Ta3Pd [#65], at 8 GPa / HSE06 / volume 16.5 Å³/atom
Ba3ScMn2O9 [#164] / MACE-MPA-0 (machine-learned potential) / volume 13.3 Å³/atom